1. monoclinic HfO2 (P21/c), interstitial B, net spin 1 μB at charge 0 and 0 μB at charge -1: r²SCAN (remark: one charge is never the lowest (negative U); this method missed its lab check) transition level ε(0/-) measured from the VBM 3.93 eV, transition level ε(0/-) measured down from the CBM 0.66 eV